Calculated properties

- tetragonal NbPt6Sn (P4/mmm): rev-vdW-DF2 density of states within about 0.4 eV of the Fermi energy 0.629 states/eV per atom
- tetragonal Sr3Ag2Fe2O5S2 (I4/mmm), neutral vacant Fe site, 28-atom supercell, referenced to the pure elements: r²SCAN (remark: not the ground state; doubtful) defect formation enthalpy ΔHf 3.50 eV
- (100) monoclinic ZrTiGeSi3 surface (C2), film 4.3 angstroms in thickness: r²SCAN+rVV10 work function φ 4.05 eV
- Li2O (Fm-3m), (311) surface, 13.8 Å film: r²SCAN ionization energy 4.33 eV
- tetragonal Nb4N3, W substituting for Nb (5-fold site), substitution level 1/20: optPBE-vdW density of states within about 0.4 eV of the Fermi energy 0.398 states/eV per atom
- monoclinic Na3Mn2SbO6 (C2/m), Zn substituting for Mn, substitution level 1/6: r²SCAN substitution energy 0.72 eV
- orthorhombic TiCoNiCu (Pmmm), Au substituting for Cu, substitution level 1/8: HSE06 density of states within about 0.4 eV of the Fermi energy 0.223 states/eV per atom
- (11-20) rhombohedral Mg2Zn3STe4 surface (R3m), film 4.3 angstroms in thickness: r²SCAN computed Eg 3.09 eV
- Mn3Ir2Pt10Ga (Pmm2), close pair: LDA (remark: doubtful: it includes the strain energy of another functional's geometry) pair association energy (negative favors association) -0.015 eV
- monoclinic Ca5ZnO6 (C2/m), Bi substituting for Ca (site 3 of 3), substitution level 1/20: r²SCAN lattice parameter a 5.813 Å, cell length b 10.14 Å, length of lattice vector c 5.809 Å, mean distance between the dopant and its 6 nearest neighbours 2.417 Å, relative change in volume per atom 3.137 %
- trigonal CsScCdBr6 (P312), Se substituting for Br, substitution level 1/18: vdW-DF-cx total magnetic moment per cell 0.999 μ_B, maximum local spin moment 0.494 μ_B
- 1T-platinum diselenide, neutral interstitial Pt, Se-rich limit, 27-atom supercell: vdW-DF-C09 (remark: doubtful: it includes the strain energy of another functional's geometry) defect formation enthalpy ΔHf 2.85 eV